Computed values

Crystal  Symmetry  Functional  Result
Pr4IrAl  F-43m  r2SCAN  density 7.49 g/cm³; energy above competing phases -2 meV/atom; states at Fermi level 0.81 per eV per atom
Sc4GeTe4  C2/m  r2SCAN+rVV10  density 5.30 g/cm³; energy above competing phases 3 meV/atom; cohesive energy 4.78 eV/atom; states at Fermi level 0.09 per eV per atom
CsBaNbS$_{4}$  P2$_{1}$/m, #11  r2SCAN  density 3.43 g/cm³; energy above competing phases 10 meV/atom; cohesive energy 4.71 eV/atom
Ge$_{2}$Se$_{3}$  R$\bar{3}$m, #166  vdW-DF-cx  density 5.84 g/cm³; energy above competing phases 2 meV/atom; states at Fermi level 0.45 per eV per atom